Calculated properties

The (010) surface of La2Cu2Ti3O10 (Cmce) was studied in r2SCAN, where its surface energy equals 0.66 J/m2.
Within r2SCAN, Gd$_{3}$ZrO$_{5}$N(110) (No. 36) is found to have a surface energy of 0.96 J/m2.